First-principles data

Task: estimate the r²SCAN-D4//ωB97X-D3(BJ) result for the gas-phase dissociative electron attachment e⁻ + GaMe(NMe3) → Ga(NMe3) + CH3⁻ (remark: not checked against measurements).
Answer: E_th (thermochemical, 0 K) 2.55 eV

Q: What does r²SCAN-D4//ωB97X-D3(BJ) give for the gas-phase dissociative electron attachment e⁻ + TiF4(AsH3) → TiF4⁻ + AsH3 (remark: not checked against measurements)?
A: The E_th (thermochemical, 0 K) is -1.02 eV.

Task: estimate the CCSD(T)//ωB97X-D3(BJ) result for the gas-phase dissociative ionization e⁻ + TeCl(NMe2) → TeCl⁺ + NMe2 + 2 e⁻ (remark: not checked against measurements).
Answer: E_th (thermochemical, 0 K) 10.88 eV

Q: What does PBE0-D3(BJ)//ωB97X-D3(BJ) give for the formation of the RuOF3⁺/F⁻ ion pair in electron collisions with free RuOF4 molecules (remark: not checked against measurements)?
A: The E_th (thermochemical, 0 K) is 10.46 eV.

Q: What does B2GP-PLYP-D3(BJ)//ωB97X-D3(BJ) give for the gas-phase dissociative electron attachment e⁻ + Sn(OH)(dmap) → Sn(dmap) + OH⁻ (dmap: 1-dimethylamino-2-propoxo) (remark: not checked against measurements)?
A: The E_th (thermochemical, 0 K) is 2.40 eV.

Task: estimate the B2GP-PLYP-D3(BJ)//ωB97X-D3(BJ) result for the gas-phase dissociative ionization e⁻ + AlH2(CF3) → AlH2⁺ + CF3 + 2 e⁻ (remark: not checked against measurements).
Answer: E_th (thermochemical, 0 K) 10.39 eV

Task: estimate the CCSD(T)//ωB97X-D3(BJ) result for the appearance of Cl⁺ from gaseous CF2Cl2 under electron impact (co-products: CF2Cl + 2 e⁻).
Answer: E_th (thermochemical, 0 K) 16.34 eV

Task: estimate the PBE0-D3(BJ)//ωB97X-D3(BJ) result for gas-phase negative ion formation via e⁻ + TiF(NH2) → Ti(NH2)⁻ + F (remark: not checked against measurements).
Answer: E_th (thermochemical, 0 K) 5.77 eV

Q: What does PBE0-D3(BJ)//ωB97X-D3(BJ) give for the gas-phase ion-pair formation e⁻ + Rh(C5Me5)(C2H4) → Rh(C2H4)⁺ + C5Me5⁻ + e⁻ (remark: not checked against measurements)?
A: The E_th (thermochemical, 0 K) is 9.03 eV.

Task: estimate the PBE0-D3(BJ)//ωB97X-D3(BJ) result for the gas-phase ion-pair formation e⁻ + AlMe2(NH3) → AlMe(NH3)⁺ + CH3⁻ + e⁻ (remark: not checked against measurements).
Answer: E_th (thermochemical, 0 K) 8.59 eV

Q: What does CCSD(T)//ωB97X-D3(BJ) give for Br-atom loss on electron ionization of gaseous CoClBr (products: CoCl⁺ + Br + 2 e⁻) (remark: not checked against measurements)?
A: The E_th (thermochemical, 0 K) is 12.38 eV.

Q: What does CCSD(T)//ωB97X-D3(BJ) give for the gas-phase dissociative ionization e⁻ + SiMe(NH2) → Si(NH2) + CH3⁺ + 2 e⁻ (remark: not checked against measurements)?
A: The E_th (thermochemical, 0 K) is 12.90 eV.

Task: estimate the B2GP-PLYP-D3(BJ)//ωB97X-D3(BJ) result for the gas-phase dissociative electron attachment e⁻ + CF3COMe → CH3C(O)CF2⁻ + F (parent molecule: 1,1,1-trifluoroacetone) (remark: not checked against measurements).
Answer: E_th (thermochemical, 0 K) 3.30 eV

Task: estimate the ωB97M-V//ωB97X-D3(BJ) result for the formation of the SiOBr⁺/F⁻ ion pair in electron collisions with free SiOFBr molecules (remark: not checked against measurements).
Answer: E_th (thermochemical, 0 K) 11.76 eV

Q: What does B2GP-PLYP-D3(BJ)//ωB97X-D3(BJ) give for the gas-phase ion-pair formation e⁻ + InMe2(OtBu) → InMe(OtBu)⁺ + CH3⁻ + e⁻ (remark: not checked against measurements)?
A: The E_th (thermochemical, 0 K) is 8.86 eV.

Task: estimate the CCSD(T)//ωB97X-D3(BJ) result for the CoHCl + H⁻ channel of DEA to gaseous CoH2Cl (remark: not checked against measurements; some of this molecule's thresholds have a large triples correction; a ground state's spin is unsure; a species has a lower, rearranged form).
Answer: E_th (thermochemical, 0 K) 0.31 eV

Task: estimate the CCSD(T)//ωB97X-D3(BJ) result for gas-phase negative ion formation via e⁻ + HNiPr2 → NiPr2⁻ + H (parent molecule: diisopropylamine) (remark: not checked against measurements).
Answer: E_th (thermochemical, 0 K) 3.16 eV

Q: What does B2GP-PLYP-D3(BJ)//ωB97X-D3(BJ) give for the gas-phase dissociative ionization e⁻ + Si(SiH3)Cl → Si(SiH3) + Cl⁺ + 2 e⁻ (remark: not checked against measurements)?
A: The E_th (thermochemical, 0 K) is 17.14 eV.

Task: estimate the B2GP-PLYP-D3(BJ)//ωB97X-D3(BJ) result for the gas-phase dissociative electron attachment e⁻ + W(SiMe3)F5 → W(SiMe3)F4⁻ + F (remark: not checked against measurements).
Answer: E_th (thermochemical, 0 K) 2.11 eV

Q: What does PBE0-D3(BJ)//ωB97X-D3(BJ) give for gas-phase I⁺ formation via e⁻ + IrI → Ir + I⁺ + 2e⁻ (remark: not checked against measurements; includes a large, rough spin-orbit shift)?
A: The E_th (thermochemical, 0 K) is 12.96 eV.

Task: estimate the ωB97M-V//ωB97X-D3(BJ) result for the gas-phase dipolar dissociation e⁻ + Ru(CO)3(NH3) → Ru(CO)3⁻ + NH3⁺ + e⁻ (remark: not checked against measurements).
Answer: E_th (thermochemical, 0 K) 9.92 eV

Task: estimate the B2GP-PLYP-D3(BJ)//ωB97X-D3(BJ) result for the gas-phase dissociative electron attachment e⁻ + SnH2(vinyl) → SnH2⁻ + C2H3 (remark: not checked against measurements).
Answer: E_th (thermochemical, 0 K) 0.96 eV

Q: What does PBE0-D3(BJ)//ωB97X-D3(BJ) give for the gas-phase dissociative electron attachment e⁻ + As(OEt)2 → As(OEt) + OEt⁻ (remark: not checked against measurements)?
A: The E_th (thermochemical, 0 K) is 1.39 eV.

Q: What does PBE0-D3(BJ)//ωB97X-D3(BJ) give for ion-pair dissociation of gaseous B(AsH3) into B⁻ and AsH3⁺ by electron impact (remark: not checked against measurements)?
A: The E_th (thermochemical, 0 K) is 9.70 eV.

Task: estimate the CCSD(T)//ωB97X-D3(BJ) result for the formation of the W(NH2)2⁺/O⁻ ion pair in electron collisions with free WO(NH2)2 molecules (remark: not checked against measurements; some of this molecule's thresholds have a large triples correction).
Answer: E_th (thermochemical, 0 K) 13.24 eV

Task: estimate the PBE0-D3(BJ)//ωB97X-D3(BJ) result for the gas-phase dissociative electron attachment e⁻ + Sb(OH)2 → Sb(OH)⁻ + OH (remark: not checked against measurements).
Answer: E_th (thermochemical, 0 K) 2.27 eV

Task: estimate the ωB97M-V//ωB97X-D3(BJ) result for the gas-phase dissociative electron attachment e⁻ + CH3CF=CH2 → CH2=CF⁻ + CH3 (parent molecule: 2-fluoropropene) (remark: not checked against measurements).
Answer: E_th (thermochemical, 0 K) 3.01 eV

Task: estimate the ωB97M-V//ωB97X-D3(BJ) result for the appearance of F⁺ from gaseous GaFI2 under electron impact (co-products: GaI2 + 2 e⁻) (remark: not checked against measurements).
Answer: E_th (thermochemical, 0 K) 22.45 eV

Q: What does PBE0-D3(BJ)//ωB97X-D3(BJ) give for the gas-phase dissociative electron attachment e⁻ + CrMe → Cr + CH3⁻ (remark: not checked against measurements)?
A: The E_th (thermochemical, 0 K) is 1.94 eV.

Task: estimate the PBE0-D3(BJ)//ωB97X-D3(BJ) result for the gas-phase dissociative ionization e⁻ + HfBr(NMe2)3 → Hf(NMe2)3⁺ + Br + 2 e⁻ (remark: not checked against measurements).
Answer: E_th (thermochemical, 0 K) 10.22 eV

Q: What does ωB97M-V//ωB97X-D3(BJ) give for the gas-phase dissociative ionization e⁻ + AlH3(py) → AlH2(py)⁺ + H + 2 e⁻ (py: pyridine) (remark: not checked against measurements)?
A: The E_th (thermochemical, 0 K) is 8.58 eV.

Task: estimate the CCSD(T)//ωB97X-D3(BJ) result for the gas-phase dissociative electron attachment e⁻ + PdCp → Pd⁻ + Cp (remark: not checked against measurements; a structure keeps a stray imaginary mode).
Answer: E_th (thermochemical, 0 K) 1.44 eV